Computed values

ThBeAcN₃ [P2₁/m] by r2SCAN shifted to the HSE06 gap → refractive index n for 589 nm light polarised at 15° to the c axis 2.72, refractive index for 589 nm light polarised at an angle of 26° to the a-axis 2.82, refractive index n along [010] at λ = 589 nm 2.87